At the r²SCAN+U level, YTiO3 (Cc) shows an effective mass of holes in the a direction of 24 m_e and a b-axis hole mass m$_{h}$,b of 37 m_e.

At the DFT (r2SCAN) level, ScCuGa2 (Pnma) shows a perceptual lightness L* of 81, an a* value of -1, a CIELAB b* of 1 and a chroma in the CIE L*a*b* colour space of 1.